Calculated properties

When NiSi(010) in the MnP structure with 7.9 × 10^14 O atoms/cm², deposited at random and then annealed (configurational average (2 samples), supercell area A = 114 Å²) is calculated with r2SCAN meta-GGA, the d(Ni–O), mean over bonds between added atoms and substrate is 2.01 Å and the d(Si–O), mean over bonds between added atoms and substrate is 1.67 Å.